Computed values

Compound & Symmetry & Case & Method & Remark & EA [eV] & observed \\
\hline
θ-aluminum(III) oxide(100) surface & - & 5.8 Å film & LDA & - & 3.27 & Al2O3 (amorphous): electron affinity = 3 eV \\
TiWO5(100) surface & No. 31 & 9.5 Å film & PBE & - & 5.34 & - \\
zinc-blende SiGe(110) surface & - & 7.9 Å film, hydrogen-capped & HSE06@PBE & - & 3.08 & - \\
Ga8Se7S & - & neutral V_Se defect (site 1 of 3) in a sheet, 32-atom cell & PBEsol & - & 4.56 & - \\
GeSiO4(100) surface & No. 31 & 5.6 Å film & PBEsol & - & 5.15 & - \\
hafnium zirconate(100) surface & No. 59 & 7.1 Å film & PBE & - & 2.40 & - \\
zirconium titanate(100) surface & No. 12 & 10.3 Å film & PBE & - & 4.02 & - \\
ferroelectric orthorhombic zirconium(IV) oxide(100) surface & - & 7.9 Å film & PBEsol & - & 3.75 & ZrO2 (phase not stated): electron affinity = 2.5 eV \\
ditantalum pentoxide(010) surface & No. 65 & 6.6 Å film & LAK & - & 3.29 & Ta2O5 (phase not stated): electron affinity = 3.3 eV \\
La2ScInO6(010) surface & No. 14 & 11.7 Å film & WC & - & 2.67 & - \\
Ga2SeS & No. 186 & atomically thin sheet, 3 layers & HSE06@PBE & doubtful & 4.20 & - \\
AlGaAs2(010) surface & No. 8 & 6.0 Å film & HSE06@PBE & - & 4.24 & - \\
zinc-blende titanium(IV) carbide(110) surface & No. 216 & 11.7 Å film & r2SCAN+rVV10 & - & 3.38 & - \\
chalcopyrite-type LiPN2(110) surface & - & 4.8 Å film & HSE06@PBE & - & 2.33 & - \\
6H-plumbous iodide & - & atomically thin sheet, 2 layers & HSE06@PBE & - & 3.60 & - \\
Si3As3N(0001) surface & No. 176 & 7.7 Å film & HSE06@PBE & - & 3.96 & - \\
Mo4SeS5Te2 & - & atomically thin sheet & RPBE & doubtful & 3.94 & - \\
BiSbSe2Te & No. 160 & atomically thin sheet, 1 layer & PBE+D3(BJ) & - & 4.66 & - \\
In3Al2GaSe6 & - & atomically thin sheet & revPBE+D3(BJ) & doubtful & 3.95 & - \\
BiSbI5Br & - & atomically thin sheet & LDA & doubtful & 4.05 & - \\
Sr2PbO4-type dicadmium stannate(010) surface & - & 14.9 Å film & HSE06@PBE & - & 5.25 & - \\
disilicon dinitride oxide & - & (110)-oriented slab, about 14 Å thick & r2SCAN & - & 2.61 & - \\
In2BrI(010) surface & No. 38 & 9.3 Å film & WC & - & 3.65 & - \\
Ga2TeSe & No. 156 & atomically thin sheet, 3 layers & PBE+D3 & doubtful & 4.47 & - \\